According to TPSS, Mg2Cd2HgTe5 (Cm) (remark: doubtful: it includes the strain energy of another functional's geometry) has an enthalpy of formation of -0.55 eV/atom.
According to rMS-RPBEl, V3WSi2C6 (P3m1) (8% unlike-species pairs, P3m1 ordering) (remark: doubtful: it includes the strain energy of another functional's geometry) has an enthalpy of formation of 0.19 eV/atom.
At the r²SCAN level, Sc2Te (P63mc) shows an enthalpy of formation of -0.69 eV/atom.
According to rVV10, C14H10N4O4 (P-1) has an enthalpy of formation of -0.27 eV/atom.
At the RPA@PBEsol level, VIrCoGe (P4mm) (remark: doubtful: it includes the strain energy of another functional's geometry) shows an enthalpy of formation of -0.12 eV/atom.
At the HSE06 level, cubic perovskite TlNiF3 (remark: not the ground state) shows an enthalpy of formation of -2.19 eV/atom.
At the RPA@r2SCAN level, NbAu2Zn (Fm-3m) shows an enthalpy of formation of -0.07 eV/atom.
At the r2SCAN+D3(BJ) level, ZrTaNbWS8 (Cm) shows an enthalpy of formation of -1.23 eV/atom.
According to PBEsol, Ba3Ta2CrO9 (P-3m1) has an enthalpy of formation of -2.92 eV/atom.
At the PET-OMat-S (machine-learned potential) level, Pt3Ni2CuAl6 (Cmmm) shows an enthalpy of formation of -0.73 eV/atom.
At the SCAN+rVV10 level, Cr2AsTe6 (P-31m) (remark: doubtful: it includes the strain energy of another functional's geometry) shows an enthalpy of formation of -0.18 eV/atom.
According to PBEsol, Hg4Mg3Se2Te5 (R3m) has an enthalpy of formation of -0.48 eV/atom.
At the MACE-MPA-0 (machine-learned potential) level, Co3RuPtNi3 (Fmmm) shows an enthalpy of formation of 0.06 eV/atom.
At the HSE06 level, BaAg2AlSe4 (I-42m) shows an enthalpy of formation of -0.97 eV/atom.
At the optPBE-vdW level, Fe2Pt3Pd2 (C2/m) (remark: doubtful: it includes the strain energy of another functional's geometry) shows an enthalpy of formation of -0.07 eV/atom.
At the LDA level, Mo3B4 (Immm) (remark: doubtful: it includes the strain energy of another functional's geometry) shows an enthalpy of formation of -0.47 eV/atom.
According to r2SCAN+SOC, Fr9Bi2Sb (Immm) (remark: doubtful: it includes the strain energy of another functional's geometry) has an enthalpy of formation of -0.44 eV/atom.
According to PBEsol, In3Al2As2Sb3 (R3m) has an enthalpy of formation of -0.11 eV/atom.
According to r²SCAN, Ba3SnO4 (Amm2) has an enthalpy of formation of -2.50 eV/atom.
At the SCAN level, AlB5N3As3 (Amm2) (remark: doubtful: it includes the strain energy of another functional's geometry) shows an enthalpy of formation of 0.03 eV/atom.
According to rev-vdW-DF2, Y3Co7Ni2 (R-3m) (remark: doubtful: it includes the strain energy of another functional's geometry) has an enthalpy of formation of -0.24 eV/atom.
At the SevenNet-0 (machine-learned potential) level, Zr2Ag2In3Sn (Fmmm) shows an enthalpy of formation of -0.22 eV/atom.
At the HSE06+D3(BJ) level, Ti3S2SeTe3 (R3) (remark: doubtful: it includes the strain energy of another functional's geometry) shows an enthalpy of formation of -1.13 eV/atom.
At the PET-OMAD-S (machine-learned potential) level, ScTi3Bi2P2 (P-6m2) (28% unlike-species pairs, P3m1 ordering) (remark: doubtful: a label or description may not fit the structure that was computed) shows an enthalpy of formation of -0.91 eV/atom.
At the optB88-vdW level, B2Al4As5P (P3m1) (remark: doubtful: it includes the strain energy of another functional's geometry) shows an enthalpy of formation of -0.26 eV/atom.
At the LAK level, Fe3PtSi4 (R3) (remark: doubtful: it includes the strain energy of another functional's geometry) shows an enthalpy of formation of -0.06 eV/atom.
According to rSCAN, ZrTaCoSi2 (I-4m2) (remark: doubtful: it includes the strain energy of another functional's geometry) has an enthalpy of formation of -0.47 eV/atom.
At the LDA level, VFe3 (I4/mmm) (remark: doubtful: it includes the strain energy of another functional's geometry) shows an enthalpy of formation of 0.04 eV/atom.
According to r²SCAN, CoNi5In2 (I4/mmm) has an enthalpy of formation of 0.01 eV/atom.
According to TPSS, FeAlGe (P4_2/mmc) (remark: doubtful: it includes the strain energy of another functional's geometry) has an enthalpy of formation of -0.15 eV/atom.
At the r²SCAN level, Cs2Cu2CrTe4 (C2/m) shows an enthalpy of formation of -0.64 eV/atom.
At the LDA level, V4Fe7RhSi4 (P-43m) (remark: doubtful: it includes the strain energy of another functional's geometry) shows an enthalpy of formation of -0.60 eV/atom.